{"compound": "OH-terminated α-cristobalite SiO2(101) with 4.9 single Si-OH groups per nm²", "system": "band of the bend of CH bonded to two C and Hf (mixed with the C-C stretch of CH bonded to two C and Hf; the 4th highest in wavenumber of 6 such; 4 modes per cell) at the reacting site after the step O-H* + HfCp2Cl2 → O-Hf(C5H5)2Cl* + HCl, cell covering 1.6 square nanometres", "method": "r2SCAN+rVV10", "remark": "such values missed their lab check in r2SCAN+rVV10; the product may have lower forms", "harmonic wavenumber of the band's lowest mode [cm-1]": 1029, "harmonic wavenumber of the band's highest mode [cm-1]": 1044, "harmonic wavenumber (as seen by a field normal to the surface) [cm-1]": 1042, "harmonic wavenumber (as seen by a field parallel to the surface) [cm-1]": 1035}
{"compound": "indium gallium oxide (amorphous, 2 In per 1 Ga)", "system": "In atom (neighbours O at 2.11, 2.12, 2.17, 2.19, 2.21 and 2.25 Å; nearest metal In at 3.05 Å; 3.69 Å from the defect) at an O vacancy (charge +2; the missing O was bonded to 2 In and 2 Ga; nearest metals In at 1.8 Å, Ga at 2.1 Å, In at 2.2 Å, Ga at 2.6 Å and Ga at 3.4 Å)", "method": "r2SCAN ΔSCF", "remark": "not checked against measurements; a learned potential made the glass; includes a lasting rearrangement of the glass; without the cell's charged background, about 0.2 eV higher per unit of positive charge", "core-level In 3d binding-energy shift (relative to its element's mean in the defect-free film) [eV]": -0.62}
{"compound": "bare p(2x2) Ge(100) slab with buckled Ge–Ge dimers", "system": "band of the antisymmetric C-H stretch of CH2 bonded to C and N (the lower in wavenumber of 2 such; one mode per cell) at the reacting site after the step Hf(NEtMe)4 → Hf(NEtMe)3* + NEtMe*, cell covering 1.3 square nanometres", "method": "r2SCAN+rVV10", "remark": "not checked against measurements; the product may have lower forms", "infrared intensity (per cell, field normal to the surface) [km/mol]": 21}
{"compound": "reaction Rh(EtCp)(cod)* → Rh(cyclo[CCH2CH2CHCHCH2CH2CH])(EtCp)* + H* on Rh(211) precovered with 7.9 O per nm²", "system": "1.78 nm² cell, cod: 1,5-cyclooctadiene", "method": "r2SCAN+rVV10//rev-vdW-DF2", "remark": "the same calculation in rev-vdW-DF2 missed its lab check on clean surfaces' barriers; the layer rearranges into a higher form than its reference, and a lower one may exist; the slab's lower magnetic state isn't used", "activation barrier from the adsorbed reactant [eV]": 0.57, "energy of the transition state relative to the gas-phase reactant [eV]": -1.31}
{"compound": "Al(CH3)2F on Al/Ru-terminated RuAl(110)", "method": "RPBE//rev-vdW-DF2", "remark": "the same calculation in rev-vdW-DF2 missed its lab check on binding energies; some starts fell apart, so it may be short-lived", "harmonic free energy of adsorption at 10 Pa (200 °C) [eV]": 0.57, "harmonic free energy of adsorption at 10 Pa (300 °C) [eV]": 0.85, "harmonic free energy of adsorption at 10 Pa (400 °C) [eV]": 1.12}
{"compound": "zinc-blende GaP", "space_group": "F-43m", "system": "W on Ga's site, charge -1, atom: P with 1 W at 2.33 Å and 3 Ga at 2.36 Å, 2.3 Å from the defect", "method": "HSE06 ΔSCF on r2SCAN geometries", "remark": "such values missed their lab check, which had only other elements; one k-point can split like atoms by about 0.3 eV", "core-level P 2p binding-energy shift (relative to the perfect crystal) [eV]": -0.54}
{"compound": "diamond cubic elemental silicon", "system": "substitutional Pt dopant complexed with a substitutional Sn dopant, charge +1, spin 1/2, about Cs symmetry, nucleus: Pt with 3 Si at 2.34 to 2.35 Å and 1 Sn at 2.59 Å, part of the defect, 2.35 Å from the atom with the most spin", "method": "HSE06", "net spin on the atom (in its Voronoi cell) [electrons]": 0.185, "net s spin on the atom (in its PAW sphere) [electrons]": -0.001, "net p spin on the atom (in its PAW sphere) [electrons]": 0.028, "net d spin on the atom (in its PAW sphere) [electrons]": 0.037}
{"compound": "amorphous In2O3", "system": "O atom (bonded to 4 In; 2.66 Å from the defect) at an O vacancy holding one H (charge -1; as H on metal; the missing O was bonded to 3 In; nearest metals In at 1.7 Å, In at 1.9 Å, In at 2.2 Å, In at 3.3 Å and In at 3.7 Å)", "method": "r2SCAN", "remark": "such values missed their lab check; a learned potential made the glass; the structure isn't a minimum in HSE06; it may ionize in a larger cell; metals trap two of the electrons, and in HSE06 such forms are almost never as stable as charge +1", "quadrupole coupling C_Q of ¹⁷O [MHz]": 1.76, "field-gradient asymmetry η": 0.66}
{"compound": "Al3 Ru2", "space_group": "I4/mmm, no. 139", "system": "K incorporated on the Al sublattice, lowest-energy inequivalent site", "method": "r2SCAN", "Bader charge of K [e]": 0.42, "magnetic moment of K [μB]": 0, "relaxation volume [Å³]": 12.2, "shortest K-Ru distance [Å]": 2.73, "shortest K-Al distance [Å]": 2.74}
{"compound": "Ta4N3", "space_group": "I4/mmm", "system": "Mn on Ta's site, vacancy-ordered rock-salt structure, the lowest of the inequivalent sites", "method": "r2SCAN", "remark": "not checked against measurements; the ideal crystal is unstable in this method", "solution energy (against bulk Mn and bulk Ta) [eV]": 0.67}
{"compound": "aqueous ligand substitution [CrO2(OH)2] + C4H6O6 → [CrO2(C4H5O6)(OH)] + H2O", "system": "ligand, in any protonation state: L-tartrate", "method": "ωB97M-V/SMD//B3LYP-D4 with 12 explicit outer waters", "remark": "not checked against measurements, and ωB97M-V/SMD's mean absolute error on binding constants is 2.5 log units; a species often fell apart among outer waters", "log10 of the equilibrium constant at 25 °C": 1.8, "standard Gibbs energy of reaction at 25 °C [kJ/mol]": -10.2}
{"compound": "amorphous In-Zn oxide (In:Zn = 1:1)", "system": "O atom (bonded to 1 In and 2 Zn at 1.92 to 2.06 Å), defect-free, quenched sample 7", "method": "HSE06 on r2SCAN geometries", "remark": "such values missed their lab check; a learned potential made the glass", "quadrupole coupling C_Q of ¹⁷O [MHz]": 3.71}
{"compound": "rhombohedral barium metatitanate", "system": "Pt in an interstitial position", "method": "r2SCAN", "remark": "this charge state isn't settled", "distance from the Pt atom to its nearest neighbour, O (charge +6) [Å]": 1.92, "distance from the Pt atom to its nearest neighbour, O (charge +1) [Å]": 2.03}
{"compound": "SiHCl3* dissociation into SiHCl2* and Cl* on the Si-terminated (112) surface of tetragonal MoSi2 with 5.6 preadsorbed I atoms per nm²", "system": "1.24 nm² of surface per periodic cell", "method": "harmonic transition-state theory on r2SCAN+rVV10//rev-vdW-DF2", "remark": "the same calculation in rev-vdW-DF2 missed its lab check on clean surfaces' barriers; the surface itself rearranges; the barrier may be too high, as the path starts above the reactants' lowest state; the layer rearranges into a higher form than its reference, and a lower one may exist; the search may have missed a lower arrangement of the layer", "log10 of the forward rate constant in s⁻¹ (200 °C)": -10.1, "log10 of the forward rate constant in s⁻¹ (300 °C)": -6.3, "log10 of the forward rate constant in s⁻¹ (400 °C)": -3.6}
{"compound": "Si vacancy near the SiO2/Si0.75Ge0.25(110) interface (Si0.75Ge0.25 strained to Si)", "system": "0.8 Å from interface 2 on the Si0.75Ge0.25 side, at a site with 1 O and 3 Si nearest neighbours", "method": "HSE06", "remark": "one site in one model", "net spin moment (charge state -2) [μB]": 0.00, "shortest distance across the vacancy, O-Si (charge state -2) [Å]": 1.70}
{"compound": "cubic indium monophosphide", "space_group": "F-43m, no. 216", "system": "As incorporated on the In sublattice, net charge: +1, unpaired electrons: 1", "method": "r2SCAN", "on-site force constant of As (softest direction) [eV/Å²]": 8.1, "on-site force constant of As (intermediate direction) [eV/Å²]": 8.1, "on-site force constant of As (stiffest direction) [eV/Å²]": 8.4}
{"compound": "ZrO2 (polar orthorhombic, No. 29) doped with Ge and Ce on 3.12% and 3.12% of the cation sites respectively", "system": "fully relaxed, single Zr30GeCeO64 SQS", "method": "LDA", "mean static permittivity (at fixed strain)": 25.5, "static permittivity along the long axis a (at fixed strain)": 21.4, "static permittivity along b (at fixed strain)": 27.3, "static permittivity along the polar axis c (at fixed strain)": 27.7}
{"compound": "cobalt monosilicide", "space_group": "P2_13, no. 198", "system": "bound Br–vacancy pair, with the vacancy on the Si site,, Br adjacent to 7 Co and 6 Si", "method": "RPBE on rescaled r2SCAN geometries", "remark": "not checked against measurements; the small cell strains the interstitial, raising its energy", "binding energy of interstitial Br to the vacancy (positive if they attract, without zero-point energy) [eV]": 7.40, "binding energy of interstitial Br to the vacancy (positive if they attract, with zero-point energy from r2SCAN) [eV]": 7.41}
{"compound": "HF-adsorbed anatase TiO2(001) (1.6 HF/nm², initially bare)", "system": "simulation cell with a 1.28 nm² cross-section parallel to the surface", "method": "r2SCAN+rVV10", "remark": "a rebuilt layer, which a real surface needn't reach; from a provisional projection; the starting surface has a lower form", "mean ICOHP of the intact back bonds to Ti before the modification (surface O bonded to 1 H of the added atoms) [eV]": -7.91, "mean ICOHP of the intact back bonds to Ti after the modification (surface O bonded to 1 H of the added atoms) [eV]": -7.10}
{"compound": "a-HfO2 surface at a coverage of 6.7 OH/nm²", "system": "those unreacted O-H bonds that were held in place (1 per cell) around the step O-H* + O-HfCl3* → (O)2HfCl2* + HCl (earlier: HfCl4 binds at O-H and loses Cl as HCl), cell covering 1.2 square nanometres", "method": "finite-field PBEsol", "remark": "not checked against measurements; one small patch, and a learned potential made the glass; each bond is taken as a local mode", "summed infrared intensity of their stretches (before the step, field normal to the surface) [km/mol]": 33}
{"compound": "reaction Ru(Me-amd)2(CO)2* → Ru(Me-amd)(CO)2* + Me-amd* on Ru(0001) precovered with 5.0 H per nm²", "system": "1.59 nm² cell, Me-amd: N,N'-dimethylacetamidinate", "method": "harmonic transition-state theory on r2SCAN+rVV10//rev-vdW-DF2", "remark": "the same calculation in rev-vdW-DF2 missed its lab check on clean surfaces' barriers; the search may have missed a lower arrangement of the layer; may be too fast, as any rise to the separated fragments isn't counted", "log10 of the forward rate constant in s⁻¹ (200 °C)": 9.5, "log10 of the forward rate constant in s⁻¹ (300 °C)": 10.2, "log10 of the forward rate constant in s⁻¹ (400 °C)": 10.8}
{"compound": "In-Ga-Zn oxide (amorphous, 2:3:1 metal atomic ratio)", "system": "H atom (of a hydroxyl; nearest O at 0.980 and 1.90 Å; its O has In at 2.20 Å (which has 6 O), In at 2.24 Å (5 O), In at 2.26 Å (5 O)) at interstitial H (charge +1; as a hydroxyl; nearest metals Zn at 2.5 Å, Ga at 2.6 Å, In at 2.6 Å, In at 2.7 Å and In at 2.7 Å)", "method": "HSE06 on r2SCAN geometries", "remark": "such values missed their lab check, which had only other elements; a learned potential made the glass", "quadrupole coupling C_Q of ²H [MHz]": 0.251, "field-gradient asymmetry η": 0.06}
{"compound": "indium gallium oxide (amorphous, 1 In per 1 Ga)", "system": "H atom (neighbours Ga at 1.61 Å (which has 3 O), In at 2.07 Å (5 O); nearest O at 2.57 and 2.65 Å) at an O vacancy holding one H (charge 0; as H on metal; the missing O was bonded to 1 In and 2 Ga; nearest metals Ga at 1.8 Å, In at 2.1 Å, Ga at 2.8 Å, In at 3.5 Å and Ga at 3.7 Å)", "method": "LAK on r2SCAN geometries", "remark": "not checked against measurements; a learned potential made the glass; it may ionize in a larger cell; this form is never the stable one in HSE06", "isotropic ¹H hyperfine coupling [MHz]": 23.2, "principal ¹H hyperfine value (smallest in size) [MHz]": 19.6, "principal ¹H hyperfine value (middle in size) [MHz]": 21.0, "principal ¹H hyperfine value (largest in size) [MHz]": 29.1}
{"compound": "HfSiO4", "space_group": "I41/amd", "system": "W on Hf's site", "method": "DD-RSH-CAM", "remark": "a further charge may be stable", "highest stable charge [e]": 2, "lowest stable charge [e]": -4}
{"compound": "reaction Al(CH3CH(CH2)CH3)(iPr-amd)* → Al(CH3CH(CH2)CH3)* + iPr-amd* on Al-terminated Ni2Al3(10-11)", "system": "iPr-amd: N,N'-diisopropylacetamidinate", "method": "rev-vdW-DF2", "remark": "this method puts whole depositions too far uphill", "reaction energy (each species adsorbed separately) [eV]": -0.12}
{"compound": "zirconium disilicide", "space_group": "Cmcm, no. 63", "system": "Y diffusion via vacancies, on Zr's site, paired with a Zr vacancy, axes c < a < b", "method": "RPBE on r2SCAN geometries", "remark": "not checked against measurements", "solute-vacancy binding energy (positive if they attract) [eV]": -0.02}
{"compound": "In-Ga-Zn oxide (amorphous, 1:1:2 metal atomic ratio)", "system": "O atom (bonded to 2 In and 1 Ga; 2.50 Å from the defect) at interstitial H (charge +1; as a hydroxyl; nearest metals Zn at 2.4 Å, In at 2.6 Å, In at 2.7 Å, Zn at 2.9 Å and Zn at 3.0 Å)", "method": "r2SCAN", "remark": "such values missed their lab check; a learned potential made the glass", "quadrupole coupling C_Q of ¹⁷O [MHz]": 4.51, "field-gradient asymmetry η": 0.67}
{"compound": "rock-salt AlN co-doped with 25 at.% Mg and 8.33 at.% W (cation basis)", "system": "fully relaxed, single Al32Mg12W4N48 SQS", "method": "HSE06 on r2SCAN+rVV10 geometries", "remark": "not checked against measurements", "highest filled level relative to the wurtzite phase's (aligned at the anions) [eV]": -0.61, "lowest empty level relative to the wurtzite phase's (aligned at the anions) [eV]": -0.17}
{"compound": "amorphous In-Zn oxide (In:Zn = 1:3)", "system": "Zn atom (bonded to 3 O; 3.89 Å from the defect) at interstitial H (charge +1; as a hydroxyl; nearest metals Zn at 2.3 Å, Zn at 2.5 Å, In at 2.6 Å, In at 2.9 Å and Zn at 2.9 Å)", "method": "LAK on r2SCAN geometries", "remark": "such values missed their lab check; a learned potential made the glass; includes a lasting rearrangement of the glass", "quadrupole coupling C_Q of ⁶⁷Zn [MHz]": 55.6}
{"compound": "bare bixbyite Sc2O3(111) surface", "system": "top Sc atom (originally bonded to 5 O) carrying 3 OCH3 (the surface has 3 H on its O atoms), simulation cell with a 1.67 nm² cross-section parallel to the surface", "method": "r2SCAN+rVV10", "Bader charge of the Sc atom [e]": 2.08, "total Bader charge of the ligands [e]": -2.29, "outward displacement of the Sc atom [Å]": -0.07, "length of the Sc atom's shortest bond to the surface [Å]": 1.94, "number of the Sc atom's remaining bonds to the surface": 2}
{"compound": "tetragonal (P42/nmc) HfO2 with Lu on 6.25% of the cation sites and compensating vacancies on 1.56% of the O sites", "system": "clamped to the polar phase's (111) plane at -2% biaxial strain, in its own lowest orientation, one quasi-random Hf30Lu2O63 cell", "method": "r2SCAN", "remark": "the same calculation in r2SCAN+rVV10 missed its lab check; the tetragonal cell is distorted, and is tetragonal only on average", "mean static permittivity (at fixed strain)": 30.1, "static permittivity normal to the film (at fixed strain, with its fourfold axis at about 55° to the film's normal)": 26.8, "lowest principal static permittivity (at fixed strain)": 17.9, "middle principal static permittivity (at fixed strain)": 31.1, "highest principal static permittivity (at fixed strain)": 41.3}
{"compound": "β-Si3N4(0001) with 6.0 NH2 and 6.0 NH per nm²", "system": "band of the bend of NH bonded to Ru and Si (the lower in wavenumber of 2 such; one mode per cell) at the reacting site after the step N-H* + RuCp2 → N-Ru(C5H5)* + CpH, 1.5 nm² cell", "method": "r2SCAN+rVV10", "remark": "not checked against measurements; the product may have lower forms; less sure, as it couples to atoms that were held", "infrared intensity (per cell, field normal to the surface) [km/mol]": 1.6}